{"formula": "Ag9In2Sn", "sg": "P4/mmm", "xc": "DFT (r2SCAN)", "nearest neighbours (Ag–Ag) [Å]": 2.96, "nearest neighbours (Ag–In) [Å]": 2.96, "nearest neighbours (Ag–Sn) [Å]": 2.96}
{"formula": "C6H8N2O2S", "sg": "P-1", "xc": "r2SCAN+rVV10", "electrons per atom (filled shells, C 2p)": 2.6, "band centre from the valence band top (filled shells, C 2p) [eV]": -5.28, "electrons per atom (filled shells, H 1s)": 0.7, "band centre from the valence band top (filled shells, H 1s) [eV]": -5.14, "electrons per atom (filled shells, O 2p)": 4.6, "band centre from the valence band top (filled shells, O 2p) [eV]": -3.53}
{"formula": "AgBa", "sg": "Pnma", "xc": "DFT (r2SCAN)", "bulk modulus [GPa]": 24}
{"formula": "Bi2Na3NpTe6", "sg": "C2/m", "xc": "r2SCAN+rVV10", "energy of formation [eV per atom]": -0.9}
{"formula": "BiNpO6Tl2", "sg": "Fm-3m", "xc": "hybrid DFT (HSE06)", "calculated least direct gap [eV]": 1.96, "calculated band gap with spin-orbit coupling [eV]": 1.48, "calculated least direct gap with spin-orbit coupling [eV]": 1.57}
{"formula": "HfMn4Ta5", "sg": "P4/mmm", "xc": "DFT (r2SCAN)", "mean interband ε2 from 800 to 2500 nm": 30}
{"formula": "AuCTi3", "sg": "Pm-3m", "xc": "DFT (r2SCAN)", "interband ε2 (3 eV)": 21, "interband ε2 (5 eV)": 8.2}
{"formula": "tachyhydrite (CaMg2Cl6·12H2O)", "xc": "hybrid DFT (HSE06)", "calculated least direct gap [eV]": 6.78, "calculated band gap with spin-orbit coupling [eV]": 6.76}
{"formula": "CsSSe2SiTl", "sg": "C2/m", "xc": "hybrid DFT (HSE06)", "calculated least direct gap [eV]": 3.23, "calculated band gap with spin-orbit coupling [eV]": 2.97, "calculated least direct gap with spin-orbit coupling [eV]": 3.08}
{"formula": "LaCu2GeSi", "sg": "I4mm", "xc": "DFT (r2SCAN)", "mean Bader basin volume (La) [Å³]": 21.0, "mean Bader basin volume (Cu) [Å³]": 14.5, "mean Bader basin volume (Ge) [Å³]": 19.9, "mean Bader basin volume (Si) [Å³]": 17.9}
{"formula": "HfTi2C3", "sg": "Immm", "xc": "DFT (r2SCAN)", "volume [Å³ per atom]": 11}
{"formula": "Ag2Sc3", "sg": "I4/mmm", "xc": "DFT (r2SCAN)", "unscreened plasma energy of free electrons [eV]": 3.40, "least unscreened plasma energy over polarisations [eV]": 1.57, "lowest plasmon [eV]": 11.39, "plasmonic quality −ε1/ε2 at 633 nm": 0.13, "sunlight absorbed by an opaque piece [%]": 43, "daylight through a 10 nm film [%]": 37}
{"formula": "Ag6ClFSe2", "sg": "R3", "xc": "DFT (r2SCAN)", "volume [Å³ per atom]": 20}
{"formula": "CoMn3", "sg": "I4/mmm", "xc": "r2SCAN + spin-orbit coupling", "orbital moments (spins along c, Co) [μB]": 0.048, "orbital moments (spins along a, Co) [μB]": 0.047}
{"formula": "ordered AgGa0.5Al0.5O2", "sg": "P-3m1", "xc": "r2SCAN + spin-orbit coupling", "valence spin splitting [meV]": 0.00, "valence spin splitting coefficient α [eV Å]": 0.00, "conduction spin splitting [meV]": 0.00, "conduction spin splitting coefficient α [eV Å]": 0.00}
{"formula": "Y2Mg3Au2", "sg": "C2/m", "xc": "DFT (r2SCAN)", "states at Fermi level with spin-orbit coupling [per eV per atom]": 0.49}